formula; symmetry; system; functional; remark; result
Zr3Ti2Si3; P63/mcm; -; DFT-r2SCAN; -; "volumetric mass density 5.37 g cm⁻³; energy above the convex hull of competing phases -4 meV per atom; cohesive energy of the solid 5.95 eV per atom; electronic DOS g(E_F) 0.40 per eV per atom"
Th2N2ClF; R-3m; -; r2SCAN+rVV10; -; "volumetric mass density 8.05 g cm⁻³; energy above the convex hull of competing phases 87 meV per atom; cohesive energy of the solid 6.84 eV per atom"
Ir3RuCs2SiAs3; P1; -; DFT-r2SCAN; -; volume per atom 24.3 Å³/atom
Ga3Co4Sc9; P4/mmm; V_Sc^0, Sc-rich; DFT-r2SCAN; -; E_form 0.64 eV
Sc6CsSe8; P2/m; -; DFT-r2SCAN; -; total magnetic moment per atom 0.00 μB per atom
Zr2B3Bi; P-3m1; -; r2SCAN+rVV10; -; volume per atom 14.6 Å³/atom
Sn3PtIr2; P63/mcm; -; DFT-r2SCAN; -; total magnetic moment per atom 0.00 μB per atom
BiCsTe2 (11-21) surface; P63/mmc; -; r2SCAN+rVV10; -; surface energy σ 0.39 J m-2
AlY3O6; R-3; -; DFT-r2SCAN; -; volume per atom 13.1 Å³/atom
TiTl2O3; Pnma; start: r²SCAN; GW (G0W0@r2SCAN); -; calculated electronic band gap 3.10 eV
Ru2O5; P42/mnm; -; DFT-r2SCAN; -; volume per atom 12.6 Å³/atom
RuNiHf2Sb2 (110) surface; I-42d; spin-unpolarized; DFT-r2SCAN; -; surface energy σ 1.77 J m-2
In3AlP4; P-43m; -; DFT-r2SCAN; -; ion-clamped dielectric constant (r²SCAN) 8.91
Co3ScB2; P6/mmm; C_i; DFT-r2SCAN; -; "interstitial carbon binding energy -1.08 eV; volume change on inserting one C atom 3.9 Å³; net cell magnetic moment change ΔM for one added C atom 0.70 μB"
Na3CrO4; P-42m; -; DFT-r2SCAN; -; formation enthalpy -1.96 eV per atom
MoLa3N5; I4/mcm; -; DFT-r2SCAN; -; total magnetic moment per atom 0.00 μB per atom
Ba4Mn3ThP8O32 (201) surface; C2/m; -; r2SCAN+U; may be polar; surface energy σ 0.66 J m-2
Mo4ErK5O16; C2/c; V_O^0, O-rich; DFT-r2SCAN; -; E_form 4.69 eV
Zn12Mg12Tl2Te13Se13; P1; -; HSEsol; -; formation enthalpy -0.90 eV per atom
Y2LiSbO6; R3; -; DFT-r2SCAN; -; bulk modulus K 130 GPa
Ni2Ga2Ge; P-3m1; (10-10) surface, no spin; DFT-r2SCAN; -; surface energy σ 1.04 J m-2
Zn4Pd2Ca (100) surface; P42/mnm; -; the study of adsorption in HSE06 (starting from r2SCAN's structures); -; "adsorption energy E_ads of H at the HSE06 level -0.22 eV; E_ads of CO (HSE06) -0.77 eV; HSE06 adsorption energy of H relative to that of CO 0.55 eV"
MgBa2H6; Fm-3m; Cs_Ba; r2SCAN+rVV10, against HSE06's band edges; -; "donor depth below E_c 2.06 eV; acceptor energy level E_A measured from the top of the valence band 1.32 eV; deepest defect transition level, from the nearer of the VBM and CBM 1.32 eV"
WTiO5; C2/m; -; r2SCAN+rVV10; -; calculated electronic band gap 2.05 eV
SnPd2Th2; P4/mbm; -; DFT (LDA); -; "volumetric mass density 11.65 g cm⁻³; energy above the convex hull of competing phases -52 meV per atom; electronic DOS g(E_F) 0.48 per eV per atom"
Hf2Os4SnSi; P4/mmm; -; DFT-r2SCAN; -; volume per atom 15.8 Å³/atom
TiWMo6Co8Si8; Pm; -; DFT-r2SCAN; -; volume per atom 12.0 Å³/atom
Ta12CrO33; C2; -; DFT-r2SCAN; -; "shear modulus 80 GPa; tensile modulus 210 GPa"
CdPd (110) surface; P4/mmm; -; DFT-r2SCAN; -; electron work function 4.19 eV
HgCu15NdSr39O64; P1; -; r2SCAN+U; 4f moments left out; total magnetic moment per atom 0.00 μB per atom
SnCaTe2; Cmcm; -; HSE06+D3; -; volume per atom 30.1 Å³/atom
RbGeON; Ima2; (110) surface; DFT-r2SCAN; -; ionisation energy 3.25 eV